Computed values

one Cu atom on a free-standing trigonal-prismatic (1H) MoSe2 monolayer lacking one Se atom in the upper face and the Se atom directly beneath it (where it lands) was studied in r2SCAN+rVV10, where its Bader effective charge of Cu, positive for electron loss equals 0.09 e, its m_Hirshfeld(Cu) equals 0.05 Bohr magnetons, its net spin moment equals 1 Bohr magnetons and its nearest-neighbor Cu–Mo distance equals 2.58 angstrom.
A surface Cu atom (bonded to 9 Cu, and to C of the adsorbate; 0.1 Å above the adsorbate-free surface's top heavy atom; one of 3 alike) beside reacted ZnEt2 (split into C2H5Zn (on Cu) and C2H5 (on Cu)) on pristine copper (111) substrate (coverage 0.67 per nm²) was studied in r2SCAN on r2SCAN+rVV10 geometries (remark: other products may be lower), where its Cu Bader charge (ground state) equals 0.12 e, its QTAIM charge of Cu in the presence of the core hole, including the hole's charge equals 0.61 e and its spread of the Cu 2p3/2 initial-state shifts across like atoms (highest minus lowest) equals 0.06 eV.
amorphous SiO2 with one added Cu atom (charge +1, mean over cells) was studied in r²SCAN (remark: a learned potential made the glass), where its Bader net charge qB of Cu at the initial site of the migration path equals 0.74 e, its total magnetisation at the starting point of the migration path equals 0 Bohr magnetons, its closest-atom distance from Cu at the starting site for migration equals 1.91 angstrom and its deformation energy of the glass, initial site of the hop equals 0.55 eV.
amorphous ZrB2 with one added Cu atom (relaxed from the largest voids, mean over sites) was studied in r²SCAN (remark: a learned potential made the glass), where its Bader charge of Cu at the saddle point of the lowest-barrier hop equals -0.39 e, its Bader atomic volume of Cu at the saddle point of the lowest-barrier jump equals 14.0 Å3, its Cu magmom at the transition state of the easiest hop equals 0.0 Bohr magnetons and its nearest-neighbor distance of Cu at the saddle point of the lowest-barrier hop equals 1.97 angstrom.
Vacancy-mediated migration of copper in ruthenium (Ru) (P6_3/mmc) (on Ru's site, paired with a vacancy of Ru) was studied in r²SCAN, where its copper Bader net charge in the minimum-energy state equals 0.06 e, its magnetic moment of Cu in the lowest-energy state equals 0.0 Bohr magnetons, its relaxation volume in the lowest-energy state equals -5.3 Å3 and its d_min(Cu-Ru) in the lowest-energy configuration equals 2.62 angstrom.
Within r2SCAN+rVV10, one Cu atom on free-standing pristine monolayer 1H-MoTe2 (where it lands) is found to have a Bader effective charge of Cu, positive for electron loss of 0.16 e, a m_Hirshfeld(Cu) of 0.16 Bohr magnetons, a net spin moment of 1 Bohr magnetons, a nearest-neighbor Cu–Te distance of 2.46 angstrom and a nearest-neighbor Cu–Mo distance of 2.89 angstrom.
Within r²SCAN, an extra copper atom in porous organosilicate glass (SiCOH) with a 2:3 methyl-to-Si ratio (charge +2, mean over cells' lowest sites) (remark: the glass is a bond-switching model) is found to have a Bader effective charge of Cu, positive for electron loss of 1.24 e and a net spin moment of 1 Bohr magnetons.
Vacancy-mediated migration of copper in molybdenum monocarbide (MoC) (P-6m2) (on Mo's site, paired with a vacancy of Mo) was studied in r²SCAN, where its copper Bader net charge in the minimum-energy state equals 0.54 e, its magnetic moment of Cu in the lowest-energy state equals 0.0 Bohr magnetons, its relaxation volume in the lowest-energy state equals -1.9 Å3 and its d_min(Cu-C) in the lowest-energy configuration equals 2.08 angstrom.
N on O's site next to interstitial H in Cu2O (Pn-3m) (charge 0) was studied in r²SCAN, where its average Bader charge of 2 Cu atoms 1.9 Å from the defect center equals 0.48 e, its net Bader charge of one copper atom located 2.1 Å from the centre of the defect equals 0.51 e, its net Bader charge of one copper atom located 2.3 Å from the centre of the defect equals 0.53 e, its net Bader charge of one copper atom located 2.8 Å from the centre of the defect equals 0.55 e, its net Bader charge of one oxygen atom located 2.9 Å from the centre of the defect equals -1.10 e and its average Bader charge of 2 Cu atoms 3.0 Å from the defect center equals 0.56 e.
Within r²SCAN, copper on the tungsten sublattice at the γus configuration for (110) slip by 1/2[1-11] in tungsten (W) (Im-3m) is found to have a net atomic charge of Cu from Bader analysis, site nearest the fault plane of -0.31 e, a distance between copper and its closest atom, for Cu on the site nearest the fault plane of 2.692 angstrom, a Bader charge of Cu far from the fault of -0.23 e, a dNN(Cu) far from the fault of 2.746 angstrom and a relaxation volume far from the fault of -3.0 Å3.